Simulation summary

## gas-phase dissociation ZnMe(NCO)⁻ → Zn(NCO)⁻ + CH3
ωB97M-V//ωB97X-D3(BJ) results
remark: not checked against measurements
fragmentation energy at 0 K: 1.32 eV

## β-Si3N4(0001) (6.0 NH2/nm², 6.0 NH/nm²) after Cl substitution of 2.0 NH2/nm², 1.50 nm² cell
r²SCAN+rVV10 results
Q_Bader (mean) of added Cl bound to 1 Si: -0.81 e
⟨d(Cl–Si)⟩ for added Cl bonded to 1 Si: 2.103 Å

## elementary step Ta(NH)I* → Ta(NH)* + I* on the N-terminated (10-11) surface of ε-phase TaN
harmonic transition-state theory on RPBE//rev-vdW-DF2 results
log10(kf/s⁻¹) at 200 °C: 6.8
log10(kf/s⁻¹) at 300 °C: 7.8
log10(kf/s⁻¹) at 400 °C: 8.5
log10 of the reverse rate coefficient in s⁻¹ per surface site at 300 °C, for unit coverages of the reacting species: 11.1

## reaction Si(SiH3)F(g) + e⁻ → Si(SiH3)⁺(g) + F(g) + 2e⁻
PBE0-D3(BJ)//ωB97X-D3(BJ) results
remark: not checked against measurements
thermodynamic energy threshold E_thr at 0 K: 13.54 eV